- OH-terminated α-cristobalite SiO2(101) bearing 4.9 single Si–OH groups per square nanometer, adsorbed product of the step O-ZnCl* + Sb(SiMe3)3 → O-Zn(Sb(SiMe3)2)* + SiMe3Cl (earlier: ZnCl2 binds at O-H and loses Cl as HCl), coverage 0.61 per nm²: r2SCAN on r2SCAN+rVV10 geometries (remark: the product may have lower forms) E_vac(with adsorbate) − E_vac(without adsorbate) -0.52 eV
- uncovered (0001) face of ruthenium, band of the symmetric C-H stretch of CH3 bonded to Al (one mode per cell) at the reacting site after the step AlMe2(OiPr) → AlMe(OiPr)* + Me*, 1.0 nm² cell: PBEsol (remark: such values missed their lab check in r2SCAN+rVV10; the product may have lower forms) ω_harm 2938 cm⁻¹